Calculated properties

Q: What does r²SCAN give for Sc5Mg3 in No. 65?
A: The formation energy is 0.02 eV per atom.

Q: What does r2SCAN+rVV10 give for Fr2Pb2S3 in No. 199?
A: The energy above hull is 50 meV/atom, the density is 5.31 g/cm³ and the formation energy with spin-orbit coupling is -0.836 eV/atom.

Task: estimate the r²SCAN result for MgCo4P2 in No. 136.
Answer: formation energy -0.38 eV per atom

Task: estimate the r²SCAN result for NaYCdF6 in No. 143.
Answer: electron mass (in the ab plane) 0.64 m_e and electron mass (along c) 0.55 m_e